When AuLiSe (Cmcm) is calculated with HSE06, the computed band gap is 1.71 eV.

When Cd8Mg2SeSTe8 (P1) (at 3 GPa) is calculated with HSE06, the computed band gap is 1.89 eV.

We ran HSE03+SOC on NiO2F (C222_1) and found that its computed band gap is 0.00 eV.

When Nb2ZrCaO8 (I-4m2) is calculated with DD-r²SCANH, the computed band gap is 5.68 eV.

When cinnabar CdTe (P3121) (+3.6% shear strain between [11-20] and [0001]) is calculated with SCAN+rVV10, the computed band gap is 0.38 eV. Measurements on unstrained CdTe (phase not stated) find a band gap of 1.44 eV (298 K, one of two polymorphs).

We ran PBEsol+DMFT on Mg2Ni3Si (R-3m) (-2% uniaxial strain along [0001]) and found that its computed band gap is 0.00 eV.

When ordered LiMg0.5Cd0.5F3 (P4/mmm) is calculated with HSE06@PBE, the computed band gap is 3.99 eV.

When ordered WReS2.5Te1.5 (P3m1) (under biaxial strain of +1% in the (0001) plane) is calculated with HSE06+D3(BJ), the computed band gap is 0.00 eV.

When Ir4LaCaAs4 (P4/mmm) (under biaxial strain of +4.5% in the (001) plane) is calculated with HSE06, the computed band gap is 0.00 eV.

We ran TASK on VW3Se8 (Pmm2) (-0.5% biaxial strain in the (010) plane) and found that its computed band gap is 0.00 eV.

We ran GGA-PBEsol on Zr2Y2O7 pyrochlore (uniaxial [001] strain of +3.6%) and found that its computed band gap is 2.69 eV.

We ran AM05 on Pt9MnHf2 (P4/mmm) and found that its computed band gap is 0.00 eV.

When Mo3Te4 (R-3) (uniaxial [0001] strain of -2%) is calculated with r²SCAN, the computed band gap is 0.00 eV. In experiments on unstrained Mo3Te4 (hR15, R-3), the band gap is 0 eV (a metal, no gap).

We ran vdW-DF2 on TiFe3PtNi (Pm) (on the lattice of MnFe3PtNi) (remark: doubtful) and found that its computed band gap is 0.00 eV.

We ran MS0 on Tl2CaSe2O8 (R-3m) and found that its computed band gap is 3.91 eV.

We ran TM on AgWSr2O6 (C2/m) (under uniaxial strain of +3.6% in the [001] direction, other dimensions fixed) and found that its computed band gap is 0.00 eV.

When AlAuHf2 (I4/mmm) is calculated with SCAN+rVV10, the computed band gap is 0.00 eV.

When Ga2Al2N3P (Cm) (+2% uniaxial strain along [001]) is calculated with AM05, the computed band gap is 0.00 eV.

When Ag2HgSnS2Se2 (Amm2) is calculated with HSE06, the computed band gap is 0.66 eV.

We ran SG4 on Al3CuRh4 (R-3m) (uniaxial [1-100] strain of +1%) and found that its computed band gap is 0.00 eV.

When RuCu4Ni4 (I4/mmm) is calculated with HSE06, the computed band gap is 0.00 eV.

We ran GGA-PBEsol on VTaCu6Te8 (P-4m2) and found that its computed band gap is 0.63 eV.

We ran r²SCAN on ScMg4La3 (P4/mmm) and found that its computed band gap is 0.00 eV.

When InO (Immm) is calculated with HSE12s, the computed band gap is 1.80 eV.

We ran HSE12 on Al5Pt2Ti (I4/mmm) and found that its computed band gap is 0.00 eV.

We ran TASK on Zn4BeSe5 (I-4) and found that its computed band gap is 3.29 eV.

We ran HSE06 on Ti4AgAl5 (P4/mmm) (+1.6% uniaxial strain along [001]) and found that its computed band gap is 0.00 eV.

We ran LDA on In2CuAg2 (C2/m) (under biaxial strain of +3% in the (010) plane) and found that its computed band gap is 0.00 eV.

We ran HSE06 on SnO2 (Pbca) and found that its computed band gap is 3.02 eV. Experimentally, SnO2 (P42/mnm) has a band gap of 3.47 eV (298 K).

When Mg2Hg2Zn3CuS8 (Pm) is calculated with optB88-vdW, the computed band gap is 0.00 eV.

When GaZr6P2 (P-62m) is calculated with vdW-DF2, the computed band gap is 0.00 eV.

We ran OFR2 on Ag3NiCo2 (P3m1) (under biaxial strain of +1% in the (0001) plane) and found that its computed band gap is 0.00 eV.